DFT results

formula  space group  case  theory  lowest zone-center optical phonon frequency (negative if imaginary) [cm^-1]
Al6P2AsSb3  P3m1  -1.5% biaxial strain in the (11-20) plane  PET-OMAD-S (machine-learned potential)  33.41